Relaxed structures from a DFT study of these cases:
- the reaction Sc(THF)* + THF(g) → Sc(THF)2* at a top Sc atom (originally bonded to 5 F) on ScF3(100) at its fivefold site
- the reaction Sc(THF)2* + 3 F* → Sc vacancy + ScF3(THF)2(g) at a top Sc atom (originally bonded to 5 F) on ScF3(100) at its fivefold site
- the reaction Sc* + 3 F* → Sc vacancy + ScF3(g) at a top Sc atom (originally bonded to 5 F) on ScF3(100) at its fivefold site
- the reaction Sc* + 3 F* + 2 THF(g) → Sc vacancy + ScF3(THF)2(g) at a top Sc atom (originally bonded to 5 F) on ScF3(100) at its fivefold site
- the etch reaction ScF3(s) + 2 THF(g) → ScF3(THF)2(g) of bulk ScF3 (Pm-3m)
- a top Sc atom (originally bonded to 5 F) carrying 1 THF on ScF3(100) at its fivefold site
- a top Sc atom (originally bonded to 5 F) carrying 2 THF on ScF3(100) at its fivefold site

They can include metastable forms and reference structures, such as a clean host or a free molecule. Learned potentials proposed many of the starting structures, and made any amorphous part.

A slab (C8F90H16O2Sc30), relaxed in r2SCAN+rVV10 with the first 35 atoms held:
146
Lattice="12.7155 0 0 0 12.7155 0 0 0 32.5" pbc="T T F"
F 8.837 1.39 6.002
F 1.21 3.934 6.002
F 6.298 6.477 6
F 11.379 9.02 6.001
F 3.749 11.561 6.002
Sc 8.912 1.263 7.825
Sc 1.282 3.806 7.824
Sc 6.368 6.349 7.822
Sc 11.455 8.892 7.823
Sc 3.825 11.435 7.824
F 10.866 0.598 7.906
F 0.639 1.844 7.917
F 3.237 3.141 7.907
F 5.725 4.387 7.915
F 8.323 5.684 7.906
F 10.812 6.931 7.918
F 0.694 8.227 7.903
F 3.183 9.474 7.919
F 5.78 10.771 7.904
F 8.268 12.017 7.918
F 4.487 0.663 8.087
F 6.963 1.904 8.101
F 9.573 3.205 8.089
F 12.049 4.447 8.099
F 1.943 5.748 8.091
F 4.419 6.989 8.096
F 7.029 8.292 8.088
F 9.506 9.533 8.1
F 12.117 10.835 8.087
F 1.877 12.076 8.102
Sc 0.005 0.001 8.293
Sc 5.091 2.544 8.293
Sc 10.177 5.087 8.293
Sc 2.548 7.63 8.292
Sc 7.634 10.173 8.293
F 1.322 3.694 9.972
F 6.426 6.208 9.985
F 11.51 8.811 9.972
F 3.809 11.276 9.967
F 8.937 1.195 10.073
F 12.651 0.113 10.22
F 5.055 2.859 10.167
F 10.006 5.193 10.205
F 2.5 7.806 10.208
F 7.734 10.27 10.201
F 4.519 0.626 11.727
F 12.065 4.527 11.838
Sc 1.25 3.829 11.939
Sc 6.367 6.326 11.934
Sc 11.461 8.901 11.921
F 5.723 10.618 11.858
Sc 3.853 11.434 11.931
F 7.005 1.996 12.015
F 2.003 5.708 11.955
F 4.496 7.076 12.002
F 7.121 8.198 12.033
F 1.945 12.161 12.029
Sc 8.892 1.26 12.064
Sc 5.057 2.522 12.139
F 3.12 3.075 12.113
F 10.736 7.028 12.141
F 9.578 9.615 12.09
F 12.185 10.784 12.06
F 10.774 0.55 12.17
F 0.569 1.936 12.228
F 9.61 3.154 12.171
F 8.235 5.618 12.247
F 0.619 8.186 12.189
Sc 7.627 10.153 12.249
Sc 0.007 0.007 12.287
F 5.636 4.462 12.286
Sc 10.184 5.083 12.253
Sc 2.563 7.629 12.262
F 3.111 9.58 12.312
F 8.16 12.099 12.271
F 4.504 11.601 13.872
F 5.099 2.102 14.049
F 0.938 4.09 13.951
F 6.318 6.456 14.019
F 11.427 8.966 13.997
F 8.806 1.346 14.201
F 10.366 5.102 14.225
F 2.624 7.405 14.206
F 7.583 10.069 14.232
F 12.436 0 14.268
F 2.166 11.918 14.687
F 3.326 3.734 14.785
F 1.239 1.815 15.684
Sc 3.84 11.474 15.746
Sc 1.529 3.815 15.814
F 3.32 9.536 15.825
Sc 4.655 2.724 15.888
Sc 6.433 6.362 15.917
Sc 11.528 8.949 15.896
F 6.643 2.138 16.043
F 0.656 8.248 16.098
F 8.156 12.198 16.135
Sc 0.759 12.532 16.054
F 4.285 0.753 16.183
Sc 8.505 1.451 16.189
F 9.442 3.216 16.152
F 8.294 5.702 16.155
F 10.896 7.072 16.232
F 9.675 9.649 16.226
F 12.349 10.752 16.199
F 12.277 4.274 16.313
F 5.633 4.52 16.255
Sc 10.345 5.075 16.315
F 1.992 5.691 16.325
F 4.603 7.009 16.319
Sc 2.634 7.657 16.315
F 7.078 8.208 16.286
Sc 7.636 10.198 16.333
F 5.703 10.893 16.31
F 3.091 3.147 17.115
F 2.392 11.824 17.106
O 10.103 0.93 17.564
H 10.612 11.641 17.635
F 0.085 0.401 17.683
H 6.265 0.153 17.808
H 6.909 3.564 18.082
F 2.596 7.909 18.14
H 11.645 2.139 18.224
F 10.168 5.068 18.164
F 7.705 10.259 18.188
O 7.634 1.632 18.339
C 10.08 12.348 18.265
H 10.025 2.856 18.357
H 9.042 12.043 18.365
C 10.608 1.954 18.494
H 4.769 1.866 18.616
C 6.584 0.678 18.708
C 7.309 2.941 18.888
H 8.232 3.391 19.254
C 5.491 1.505 19.356
H 7.027 12.672 19.398
H 11.794 12.374 19.57
C 10.727 12.574 19.618
C 10.475 1.344 19.871
C 6.273 2.67 19.959
H 4.928 0.93 20.09
H 5.654 3.543 20.163
H 9.466 1.502 20.262
H 10.271 11.936 20.374
H 11.189 1.782 20.568
H 6.758 2.363 20.889

A slab (C8F90H16O2Sc30), relaxed in r2SCAN+rVV10 with the first 35 atoms held:
146
Lattice="12.7155 0 0 0 12.7155 0 0 0 32.5" pbc="T T F"
F 8.837 1.39 6.002
F 1.21 3.934 6.002
F 6.298 6.477 6
F 11.379 9.02 6.001
F 3.749 11.561 6.002
Sc 8.912 1.263 7.825
Sc 1.282 3.806 7.824
Sc 6.368 6.349 7.822
Sc 11.455 8.892 7.823
Sc 3.825 11.435 7.824
F 10.866 0.598 7.906
F 0.639 1.844 7.917
F 3.237 3.141 7.907
F 5.725 4.387 7.915
F 8.323 5.684 7.906
F 10.812 6.931 7.918
F 0.694 8.227 7.903
F 3.183 9.474 7.919
F 5.78 10.771 7.904
F 8.268 12.017 7.918
F 4.487 0.663 8.087
F 6.963 1.904 8.101
F 9.573 3.205 8.089
F 12.049 4.447 8.099
F 1.943 5.748 8.091
F 4.419 6.989 8.096
F 7.029 8.292 8.088
F 9.506 9.533 8.1
F 12.117 10.835 8.087
F 1.877 12.076 8.102
Sc 0.005 0.001 8.293
Sc 5.091 2.544 8.293
Sc 10.177 5.087 8.293
Sc 2.548 7.63 8.292
Sc 7.634 10.173 8.293
F 8.929 1.183 10.035
F 1.338 3.711 9.979
F 6.472 6.309 9.959
F 11.488 8.839 10.035
F 3.823 11.409 10.001
F 12.647 0.115 10.209
F 4.946 2.555 10.189
F 10.032 5.186 10.207
F 2.507 7.77 10.202
F 7.711 10.226 10.205
Sc 1.249 3.83 11.945
F 12.01 4.34 11.883
F 5.819 4.42 11.934
Sc 6.374 6.351 11.907
F 5.785 10.902 11.853
Sc 8.877 1.261 12.016
F 6.921 1.791 12.009
F 1.817 5.764 12.016
F 4.443 6.921 11.982
Sc 11.449 8.893 12.039
Sc 3.845 11.445 11.972
F 10.822 0.738 12.133
F 9.406 3.204 12.11
F 3.206 3.337 12.15
F 6.914 8.279 12.096
F 12.023 10.857 12.121
F 1.881 12.015 12.053
Sc 12.708 0.019 12.23
F 4.322 0.701 12.211
F 0.764 1.876 12.161
Sc 5.066 2.571 12.188
F 8.293 5.808 12.239
F 10.895 6.942 12.174
F 0.684 8.346 12.187
F 3.253 9.535 12.22
F 9.497 9.46 12.15
F 8.348 12.045 12.246
Sc 10.174 5.071 12.261
Sc 2.556 7.632 12.253
Sc 7.616 10.171 12.261
F 0.95 3.942 13.986
F 6.263 6.216 13.999
F 4.386 11.328 13.983
F 8.793 1.297 14.145
F 5.415 2.83 14.116
F 11.45 8.916 14.05
F 12.462 0.212 14.225
F 10.293 4.907 14.227
F 2.714 7.445 14.189
F 7.366 10.123 14.218
F 2.104 11.955 14.713
F 3.009 2.72 14.807
Sc 3.78 11.362 15.845
Sc 4.67 2.591 15.944
Sc 1.475 3.625 15.857
Sc 6.38 6.226 15.908
Sc 0.659 12.419 15.927
F 0.648 8.1 16.01
F 3.163 9.493 16.027
F 9.513 9.535 15.966
F 12.298 10.801 15.962
Sc 8.559 1.292 16.121
F 6.633 1.874 16.127
F 2.068 5.493 16.102
F 10.807 6.888 16.144
Sc 11.457 8.82 16.121
F 8.171 12.072 16.116
F 4.282 0.626 16.189
F 9.476 3.042 16.192
F 8.229 5.531 16.207
F 4.563 6.913 16.248
F 7.016 8.08 16.244
F 0.848 1.679 16.302
F 12.267 4.176 16.307
Sc 10.297 4.961 16.325
Sc 2.555 7.516 16.297
Sc 7.595 10.07 16.309
F 5.579 4.397 16.369
F 5.613 10.808 16.413
F 3.137 3.191 17.148
F 2.18 11.876 17.138
O 10.523 0.615 17.203
H 10.25 11.277 17.373
H 11.568 2.375 17.49
H 6.562 0.025 17.936
F 11.452 9.147 17.95
H 7.256 3.421 17.965
C 10.411 12.12 18.032
C 11.105 1.617 18.109
F 2.567 7.549 18.138
F 10.216 4.814 18.175
F 7.739 10.22 18.153
H 12.478 11.539 18.242
O 8.002 1.5 18.284
H 5.176 1.832 18.747
H 10.293 2.061 18.68
H 9.551 12.24 18.693
C 6.954 0.591 18.779
H 0.394 1.058 18.771
C 7.729 2.857 18.774
C 11.712 12.082 18.803
C 12.068 0.852 19.019
H 8.681 3.326 19.015
C 5.934 1.484 19.457
H 7.431 12.613 19.472
H 11.603 11.522 19.73
C 6.786 2.656 19.939
H 11.919 1.153 20.055
H 6.205 3.553 20.152
H 5.412 0.964 20.259
H 7.341 2.381 20.839

A slab (C8F90H16O2Sc30), relaxed in r2SCAN+rVV10 with the first 35 atoms held:
146
Lattice="12.7155 0 0 0 12.7155 0 0 0 32.5" pbc="T T F"
F 8.837 1.39 6.002
F 1.21 3.934 6.002
F 6.298 6.477 6
F 11.379 9.02 6.001
F 3.749 11.561 6.002
Sc 8.912 1.263 7.825
Sc 1.282 3.806 7.824
Sc 6.368 6.349 7.822
Sc 11.455 8.892 7.823
Sc 3.825 11.435 7.824
F 10.866 0.598 7.906
F 0.639 1.844 7.917
F 3.237 3.141 7.907
F 5.725 4.387 7.915
F 8.323 5.684 7.906
F 10.812 6.931 7.918
F 0.694 8.227 7.903
F 3.183 9.474 7.919
F 5.78 10.771 7.904
F 8.268 12.017 7.918
F 4.487 0.663 8.087
F 6.963 1.904 8.101
F 9.573 3.205 8.089
F 12.049 4.447 8.099
F 1.943 5.748 8.091
F 4.419 6.989 8.096
F 7.029 8.292 8.088
F 9.506 9.533 8.1
F 12.117 10.835 8.087
F 1.877 12.076 8.102
Sc 0.005 0.001 8.293
Sc 5.091 2.544 8.293
Sc 10.177 5.087 8.293
Sc 2.548 7.63 8.292
Sc 7.634 10.173 8.293
F 8.939 1.2 10.05
F 1.33 3.748 9.985
F 6.41 6.217 9.997
F 11.507 8.803 9.979
F 3.8 11.301 9.967
F 12.67 0.112 10.197
F 5.066 2.813 10.18
F 10.044 5.217 10.209
F 2.49 7.719 10.22
F 7.702 10.268 10.203
F 4.527 0.62 11.746
F 12.084 4.568 11.898
Sc 11.467 8.909 11.931
F 5.729 10.665 11.932
Sc 3.846 11.438 11.94
Sc 8.895 1.275 12.038
F 7.01 2.005 12.026
Sc 1.255 3.827 11.959
Sc 6.36 6.325 11.951
F 4.486 7.059 12.049
F 7.1 8.208 12.049
F 12.188 10.796 11.995
F 10.771 0.544 12.139
F 0.553 1.935 12.104
F 3.127 3.078 12.112
F 9.628 3.167 12.134
F 1.998 5.701 12.125
F 9.583 9.62 12.082
F 1.947 12.17 12.131
Sc 0.004 0.013 12.213
Sc 5.055 2.511 12.175
F 8.234 5.623 12.227
F 10.728 7.051 12.19
F 0.615 8.178 12.192
F 3.114 9.571 12.202
F 5.637 4.452 12.3
Sc 10.186 5.1 12.263
Sc 2.56 7.639 12.298
Sc 7.636 10.161 12.254
F 8.175 12.109 12.253
F 4.317 11.558 13.917
F 0.92 3.853 13.989
F 6.337 6.43 14.041
F 11.488 9.1 14.012
F 5.122 2.005 14.079
F 12.515 0.088 14.188
F 8.867 1.387 14.156
F 10.319 5.132 14.238
F 7.632 10.087 14.228
F 2.643 7.612 14.262
F 3.305 3.602 14.822
F 1.883 11.06 14.908
F 2.656 0.627 15.059
Sc 3.765 11.571 15.817
Sc 0.955 12.566 15.805
Sc 4.663 2.593 15.926
Sc 1.532 3.79 15.865
Sc 6.404 6.342 15.946
Sc 11.558 9.102 15.917
F 6.736 2.191 16.034
Sc 8.586 1.49 16.136
F 8.176 12.244 16.133
F 0.73 1.882 16.2
F 9.537 3.254 16.189
F 5.584 4.48 16.246
F 2.021 5.691 16.213
F 8.28 5.716 16.234
F 10.912 7.196 16.21
F 0.673 8.405 16.205
F 9.679 9.722 16.233
F 5.697 10.938 16.211
F 12.296 4.435 16.298
Sc 10.362 5.179 16.33
F 7.054 8.216 16.279
F 3.45 9.588 16.275
Sc 7.594 10.235 16.322
F 12.284 10.98 16.313
F 4.591 7.002 16.359
Sc 2.639 7.715 16.393
F 4.633 0.673 16.552
F 3.056 3.033 17.131
F 2.277 12.03 17.224
O 10.345 0.842 17.334
H 11.647 2.44 17.365
H 10.561 11.532 17.62
H 7.203 3.68 17.933
H 6.49 0.311 18.002
C 11.111 1.838 18.087
F 10.26 5.108 18.184
F 2.502 7.654 18.23
F 7.706 10.344 18.175
C 10.181 12.367 18.196
O 7.953 1.775 18.302
H 9.125 12.209 18.39
H 0.108 0.577 18.477
H 10.417 2.464 18.651
C 6.905 0.887 18.827
H 5.131 2.131 18.795
C 7.691 3.143 18.751
C 11.971 1.012 19.009
H 8.647 3.616 18.963
H 7.383 0.209 19.536
C 5.9 1.802 19.5
C 10.99 12.646 19.454
H 12.369 1.603 19.834
H 11.478 11.745 19.824
C 6.767 2.982 19.938
H 6.194 3.887 20.136
H 10.345 0.319 20.246
H 5.39 1.304 20.324
H 7.336 2.729 20.835

A slab (C8F90H16O2Sc30), relaxed in r2SCAN+rVV10 with the first 35 atoms held:
146
Lattice="12.7155 0 0 0 12.7155 0 0 0 32.5" pbc="T T F"
F 8.837 1.39 6.002
F 1.21 3.934 6.002
F 6.298 6.477 6
F 11.379 9.02 6.001
F 3.749 11.561 6.002
Sc 8.912 1.263 7.825
Sc 1.282 3.806 7.824
Sc 6.368 6.349 7.822
Sc 11.455 8.892 7.823
Sc 3.825 11.435 7.824
F 10.866 0.598 7.906
F 0.639 1.844 7.917
F 3.237 3.141 7.907
F 5.725 4.387 7.915
F 8.323 5.684 7.906
F 10.812 6.931 7.918
F 0.694 8.227 7.903
F 3.183 9.474 7.919
F 5.78 10.771 7.904
F 8.268 12.017 7.918
F 4.487 0.663 8.087
F 6.963 1.904 8.101
F 9.573 3.205 8.089
F 12.049 4.447 8.099
F 1.943 5.748 8.091
F 4.419 6.989 8.096
F 7.029 8.292 8.088
F 9.506 9.533 8.1
F 12.117 10.835 8.087
F 1.877 12.076 8.102
Sc 0.005 0.001 8.293
Sc 5.091 2.544 8.293
Sc 10.177 5.087 8.293
Sc 2.548 7.63 8.292
Sc 7.634 10.173 8.293
F 8.997 1.172 10.044
F 1.334 3.686 9.977
F 6.458 6.228 9.964
F 11.55 8.735 9.957
F 3.921 11.345 10.007
F 12.588 0.205 10.192
F 5.032 2.7 10.198
F 10.001 5.231 10.204
F 2.441 7.756 10.205
F 7.547 10.315 10.205
F 12.056 4.489 11.803
F 7.011 1.957 11.935
Sc 1.256 3.813 11.94
Sc 6.374 6.354 11.906
F 4.479 7.036 11.947
Sc 11.467 8.896 11.9
F 9.566 9.563 11.895
F 12.131 10.795 11.894
F 1.927 12.125 11.912
F 4.522 0.644 12.045
Sc 8.909 1.268 12.023
F 1.974 5.699 12.002
F 7.061 8.242 12.015
Sc 3.836 11.436 12.005
F 3.164 3.118 12.122
F 9.585 3.171 12.114
F 0.619 1.915 12.247
Sc 5.102 2.545 12.215
F 5.678 4.479 12.18
Sc 10.191 5.086 12.248
F 10.787 7.014 12.2
F 3.155 9.535 12.189
F 5.744 10.748 12.243
F 8.252 12.087 12.242
Sc 0.021 12.702 12.216
F 10.801 0.602 12.299
F 8.252 5.681 12.259
Sc 2.562 7.618 12.26
F 0.627 8.219 12.254
Sc 7.662 10.162 12.254
F 0.827 4.092 13.941
F 6.237 6.458 13.987
F 11.328 9.101 13.97
F 3.748 11.586 14.002
F 8.7 1.403 14.125
F 0.131 12.397 14.137
F 5.498 2.489 14.193
F 10.319 5.031 14.225
F 2.68 7.451 14.207
F 7.914 9.961 14.196
F 3.147 3.449 14.725
F 10.922 0.684 15.761
F 0.826 1.897 15.848
Sc 1.374 3.82 15.809
F 5.849 10.885 15.777
Sc 4.527 2.762 15.924
Sc 6.367 6.362 15.881
Sc 11.471 8.941 15.872
F 4.312 0.828 15.977
F 0.627 8.311 16.032
F 3.323 9.485 16.003
Sc 9.067 1.242 16.074
F 8.217 5.661 16.112
Sc 3.891 11.419 16.073
F 1.95 11.959 16.144
F 8.351 12.112 16.133
F 9.503 3.176 16.224
F 5.631 4.454 16.179
F 1.947 5.677 16.183
F 10.883 7.042 16.156
F 7.018 8.182 16.246
Sc 0.122 12.708 16.194
Sc 10.268 5.092 16.321
Sc 2.576 7.642 16.33
Sc 7.655 10.159 16.282
F 12.046 10.779 16.335
F 12.196 4.347 16.367
F 4.541 6.917 16.367
F 9.625 9.494 16.372
F 2.955 3.21 17.11
O 7.012 1.889 17.182
H 6.103 0.021 17.373
H 7.407 3.878 17.623
F 4.166 11.571 17.905
F 0 0.268 18.033
C 6.466 0.801 18.024
F 7.494 10.329 18.121
H 10.508 11.829 18.115
O 9.66 1.021 18.168
C 7.174 2.969 18.165
F 10.034 5.128 18.162
F 2.41 7.688 18.161
H 4.418 1.377 18.431
H 11.472 1.982 18.54
H 5.132 3.636 18.525
H 7.288 0.424 18.631
H 8.013 2.7 18.806
H 10.008 2.979 18.769
H 8.896 11.933 18.85
C 9.871 12.409 18.781
C 5.408 1.48 18.877
C 10.452 1.999 18.924
C 5.873 2.956 18.954
H 5.346 1.005 19.855
H 6.038 3.291 19.977
H 11.586 12.411 20.084
C 10.532 12.674 20.132
C 10.378 1.47 20.335
H 9.407 1.712 20.778
H 10.057 12.097 20.925
H 11.159 1.89 20.968

A molecule (C8F3H16O2Sc), relaxed in r2SCAN+rVV10:
30
C8F3H16O2Sc
Sc -0.483 -0.198 0.947
F 0.245 0.122 -0.771
F -2.32 -0.619 0.948
F 0.734 -0.044 2.382
O 0.038 -2.336 0.77
C -0.512 -3.027 -0.377
C 0.595 -3.004 -1.435
C 1.884 -2.703 -0.633
C 1.429 -2.728 0.821
H -0.757 -4.046 -0.06
H -1.428 -2.509 -0.655
H 0.413 -2.215 -2.162
H 0.647 -3.956 -1.961
H 2.257 -1.713 -0.891
H 2.674 -3.43 -0.816
H 1.474 -3.734 1.249
H 1.933 -2.025 1.481
O -0.974 1.945 1.144
C -1.937 2.501 0.218
C -1.1 3.06 -0.931
C 0.287 3.326 -0.296
C 0.125 2.885 1.158
H -2.486 3.287 0.747
H -2.621 1.699 -0.05
H -1.009 2.322 -1.726
H -1.553 3.961 -1.343
H 1.044 2.722 -0.793
H 0.582 4.373 -0.358
H -0.162 3.717 1.809
H 0.982 2.369 1.586
